formula & symmetry & case & method & remark & result \\
\hline
C54 titanium disilicide & Fddd & under biaxial strain of +3% in the (010) plane, other dimensions fixed & PBE & - & density of states N(E) averaged over approximately E_F ± 0.2 eV 0.399 states/eV per atom; E(ε) − E(0) 31.89 meV per atom; mean in-plane stress σ_∥ (positive = tensile) 11.07 GPa \\
VNbS4 & P-6m2 & - & PBEsol & - & density of states N(E) averaged over approximately E_F ± 0.2 eV 0.654 states/eV per atom; spin polarization P close to the Fermi level -16.85 %; maximum local spin moment 0.785 μB \\
orthorhombic LaTiSi2 & Pmn21 & ε_biax = +0.5% in the (001) plane & PBEsol & - & density of states N(E) averaged over approximately E_F ± 0.2 eV 0.663 states/eV per atom; E(ε) − E(0) 0.696 meV per atom; mean in-plane stress σ_∥ (positive = tensile) 1.094 GPa \\
tetragonal LaAgBiSb & P4/nmm & - & PW91 & - & density of states N(E) averaged over approximately E_F ± 0.2 eV 0.279 states/eV per atom \\
orthorhombic TiTaW2 & Cmm2 & - & PBEsol & - & density of states N(E) averaged over approximately E_F ± 0.2 eV 1.123 states/eV per atom; Fermi-surface average of v_F 3.629 10⁵ m/s; free-carrier plasma energy averaged over all directions 5.973 eV; ρ × λ (directional average) 6.710 10⁻¹⁶ Ω m² \\
trigonal ZrTaSnSe6 & P3m1 & +1% [11-20] uniaxial strain & LAK & - & density of states N(E) averaged over approximately E_F ± 0.2 eV 0.294 states/eV per atom \\
cubic LiPd2Sn & Fm-3m & - & optB88-vdW & - & density of states N(E) averaged over approximately E_F ± 0.2 eV 0.408 states/eV per atom; Fermi-surface average of v_F 8.532 10⁵ m/s \\
La3AlC & Pm-3m & -1.5% biaxial strain in the (001) plane & PBE & doubtful: the k-mesh, or the interpolation on it, may be too coarse & density of states N(E) averaged over approximately E_F ± 0.2 eV 0.774 states/eV per atom \\
cubic ordered Hf0.25Zr0.75C & Pm-3m & - & PBE & - & density of states N(E) averaged over approximately E_F ± 0.2 eV 0.142 states/eV per atom \\
face-centered cubic elemental ruthenium & - & - & PBEsol & - & density of states N(E) averaged over approximately E_F ± 0.2 eV 1.012 states/eV per atom \\
B4N3As & Pmm2 & on the lattice of B4N3P & PBE+D3(BJ) & - & density of states N(E) averaged over approximately E_F ± 0.2 eV 0.056 states/eV per atom \\
hexagonal TiCo & P-6m2 & - & PBE & - & density of states N(E) averaged over approximately E_F ± 0.2 eV 1.365 states/eV per atom; Fermi-surface average of v_F 2.220 10⁵ m/s \\
cubic MgCu3O4 & P-43m & - & vdW-DF2 & - & density of states N(E) averaged over approximately E_F ± 0.2 eV 1.091 states/eV per atom; maximum local spin moment 0.002 μB \\
trigonal HfZrCN & P3m1 & - & PBE+SOC & - & density of states N(E) averaged over approximately E_F ± 0.2 eV 0.321 states/eV per atom; Fermi-surface average of v_F 5.041 10⁵ m/s \\
monoclinic Ag5AuSn2 & Pm & - & r2SCAN & - & density of states N(E) averaged over approximately E_F ± 0.2 eV 0.257 states/eV per atom \\
trigonal Sn2HgSeTe2 & P-3m1 & ε_biax = -1.5% in the (0001) plane & revPBE & - & density of states N(E) averaged over approximately E_F ± 0.2 eV 0.430 states/eV per atom \\
rhombohedral ZrMoPtSe6 & R3 & - & rev-vdW-DF2 & - & density of states N(E) averaged over approximately E_F ± 0.2 eV 0.480 states/eV per atom; spin polarization P close to the Fermi level 66.01 %; maximum local spin moment 1.445 μB \\
PtAgIr3 & R3m & on the lattice of PtAgCu3 & LDA & - & density of states N(E) averaged over approximately E_F ± 0.2 eV 0.856 states/eV per atom \\
monoclinic Ti3PtSi4 & Pm & ε_biax = +0.8% in the (001) plane & LDA & - & density of states N(E) averaged over approximately E_F ± 0.2 eV 0.654 states/eV per atom \\
hexagonal TiMoS4 & P-6m2 & +1.5% [1-100] uniaxial strain & PBE & doubtful: the average over energy may be far from the value at the Fermi level itself, and can even change the other way & density of states N(E) averaged over approximately E_F ± 0.2 eV 0.209 states/eV per atom \\
Sc2ZrAs2S2 & Pmmm & +3% biaxial strain in the (010) plane, other dimensions held & PBEsol & - & density of states N(E) averaged over approximately E_F ± 0.2 eV 0.413 states/eV per atom; E(ε) − E(0) 26.54 meV per atom; mean in-plane stress σ_∥ (positive = tensile) 6.442 GPa \\
TaSn2S5Se & P3m1 & - & PBE+D3(BJ) & - & density of states N(E) averaged over approximately E_F ± 0.2 eV 0.242 states/eV per atom \\
NaTi2CAs & P4mm & -3.6% uniaxial strain along [100], other dimensions held & PBEsol & doubtful & density of states N(E) averaged over approximately E_F ± 0.2 eV 0.480 states/eV per atom \\
tetragonal iron thiogallate & P-42m & - & PBE & not the ground state & density of states N(E) averaged over approximately E_F ± 0.2 eV 0.223 states/eV per atom; spin polarization P close to the Fermi level -99.97 %; maximum local spin moment 3.167 μB \\
YScIn2N4 & I4/mmm & +1.5% shear strain between [001] and [100] & PBE & doubtful & density of states N(E) averaged over approximately E_F ± 0.2 eV 0.010 states/eV per atom \\
monoclinic Ru2Rh & C2/c & +2.4% [001] uniaxial strain & r2SCAN & - & density of states N(E) averaged over approximately E_F ± 0.2 eV 0.860 states/eV per atom; E(ε) − E(0) 8.908 meV per atom; stress along the uniaxial loading direction (positive for tension) 8.788 GPa \\
orthorhombic AuBi4 & Ccce & - & r2SCAN & - & density of states N(E) averaged over approximately E_F ± 0.2 eV 0.362 states/eV per atom \\
Mn2Co4GaGe & R-3m & - & LDA & - & density of states N(E) averaged over approximately E_F ± 0.2 eV 0.432 states/eV per atom; spin polarization P close to the Fermi level 77.89 %; maximum local spin moment 3.074 μB \\
rock-salt InSe & Fm-3m & - & PBEsol+D3(BJ) & - & density of states N(E) averaged over approximately E_F ± 0.2 eV 0.456 states/eV per atom; Fermi-surface average of v_F 9.230 10⁵ m/s; relative energy vs. the P63/mmc polymorph -14.54 meV per atom \\
trigonal ordered ReS1.5Se0.5 & P3m1 & - & LDA (VWN) & - & density of states N(E) averaged over approximately E_F ± 0.2 eV 0.749 states/eV per atom \\
hexagonal InGaGe & P63/mmc & in the unit cell of InAlGe & PBE+D3 & doubtful & density of states N(E) averaged over approximately E_F ± 0.2 eV 0.382 states/eV per atom \\
YGaSe2H2 & Pmm2 & - & PBEsol & - & density of states N(E) averaged over approximately E_F ± 0.2 eV 0.449 states/eV per atom \\